Pt2Mo-type VNi2 (Immm), (001) surface, 15.0 Å film; DFT-PBEsol; mean distance to the nearest neighbour 2.479 Å; distance between the film's outermost nuclei 13.67 Å; shortest distance between two atoms 2.474 Å
MnP-type nickel monosilicide(010) (Pnma), 8.4 Å thick; DFT-PBE; mean distance to the nearest neighbour 2.267 Å; distance between the film's outermost nuclei 6.574 Å; shortest distance between two atoms 2.246 Å
CN₂Nb₂W(010) (Amm2), 17.7 Å thick; DFT-PBE; mean distance to the nearest neighbour 2.186 Å; distance between the film's outermost nuclei 16.08 Å; shortest distance between two atoms 2.099 Å
Al₆As₅P(101̄0) (P31m), 18.1 Å thick; DFT-PBE; mean distance to the nearest neighbour 2.431 Å; distance between the film's outermost nuclei 16.50 Å; shortest distance between two atoms 2.374 Å
BaClSb(010) (Cc), 5.3 Å thick; DFT-PBE (remark: doubtful: the cells may differ in a second way, such as a distortion that only some of them made, so their differences needn't come from the stated change); mean distance to the nearest neighbour 2.959 Å; distance between the film's outermost nuclei 7.065 Å; shortest distance between two atoms 2.926 Å
AgAl₃Cu₂O₆(100) (C2/m), 19.4 Å thick; DFT-PBEsol; mean distance to the nearest neighbour 1.860 Å; distance between the film's outermost nuclei 18.87 Å; shortest distance between two atoms 1.690 Å
lutetium fluoride(101̄0) (P3̄m1), 6.7 Å thick; DFT-PBEsol; mean distance to the nearest neighbour 2.164 Å; distance between the film's outermost nuclei 5.390 Å; shortest distance between two atoms 2.150 Å
CuAlI4 (C2/m), sheet, 3 layers; PBE+D3(BJ); mean distance to the nearest neighbour 2.752 Å; height between the outermost atoms 16.62 Å; mean spacing of the layers 6.627 Å
copper, (110) surface slab, t ≈ 10 Å, outermost Cu atoms replaced with Ni; DFT-PBEsol; mean distance to the nearest neighbour 2.427 Å; height between the outermost atoms 8.539 Å; distance from a replaced site to the nearest atom of the rest of the film 2.385 Å
CuO (P42/mmc), (101) surface, 7.6 Å film; DFT-PBEsol; mean distance to the nearest neighbour 1.867 Å; distance between the film's outermost nuclei 6.108 Å; shortest distance between two atoms 1.830 Å
HfO₄W(100) (I4̄m2), 4.0 Å thick; DFT-PBE; mean distance to the nearest neighbour 1.930 Å; distance between the film's outermost nuclei 2.878 Å; shortest distance between two atoms 1.809 Å
In₂N₃Y(010) (Immm), 4.8 Å thick; DFT-PBEsol; mean distance to the nearest neighbour 2.308 Å; distance between the film's outermost nuclei 2.449 Å; shortest distance between two atoms 2.308 Å
MnRh (Pm-3m), (110) surface, 12.7 Å film; DFT-PBEsol; mean distance to the nearest neighbour 2.557 Å; distance between the film's outermost nuclei 10.72 Å; shortest distance between two atoms 2.488 Å
CaZrAl2Pb2 (I4mm), (100) surface, 8.5 Å film; DFT (LDA); mean distance to the nearest neighbour 2.903 Å; distance between the film's outermost nuclei 7.164 Å; shortest distance between two atoms 2.809 Å
N₂NbTa(112̄0) (P6̄m2), 5.9 Å thick; DFT-PBE; mean distance to the nearest neighbour 2.113 Å; distance between the film's outermost nuclei 4.239 Å; shortest distance between two atoms 2.045 Å
Al₄Ni₃(001) (C2/m), 13.6 Å thick; DFT-PBEsol; mean distance to the nearest neighbour 2.379 Å; distance between the film's outermost nuclei 11.91 Å; shortest distance between two atoms 2.334 Å
AuZn(101̄0) (P6₃/mmc), 3.4 Å thick; DFT-PBEsol; mean distance to the nearest neighbour 2.486 Å; distance between the film's outermost nuclei 1.429 Å; shortest distance between two atoms 2.486 Å
HgMg₃O₆Zn₂(100) (C2), 9.8 Å thick; DFT-PBEsol; mean distance to the nearest neighbour 1.949 Å; distance between the film's outermost nuclei 8.733 Å; shortest distance between two atoms 1.854 Å
AgHfRbTe₃(010) (P2₁/m), 4.2 Å thick; DFT-PBEsol; mean distance to the nearest neighbour 2.857 Å; distance between the film's outermost nuclei 3.543 Å; shortest distance between two atoms 2.676 Å
Pb₂SSe(110) (P4mm), 15.3 Å thick; DFT-PBE; mean distance to the nearest neighbour 2.852 Å; distance between the film's outermost nuclei 12.21 Å; shortest distance between two atoms 2.766 Å
CSi7 (Cm), (010) surface, 5.4 Å film; DFT-PBEsol; mean distance to the nearest neighbour 2.086 Å; distance between the film's outermost nuclei 4.548 Å; shortest distance between two atoms 1.782 Å
C₂GeMo(112̄0) (P3m1), 6.4 Å thick; DFT-PBEsol; mean distance to the nearest neighbour 1.930 Å; distance between the film's outermost nuclei 5.360 Å; shortest distance between two atoms 1.880 Å
NiAs-type CuSn(101̄0), 10.7 Å thick; DFT-PBEsol; mean distance to the nearest neighbour 2.560 Å; distance between the film's outermost nuclei 9.093 Å; shortest distance between two atoms 2.483 Å
PdNiGe2 (Pmc21), (010) surface, 6.0 Å film; DFT-PBEsol; mean distance to the nearest neighbour 2.410 Å; distance between the film's outermost nuclei 4.735 Å; shortest distance between two atoms 2.397 Å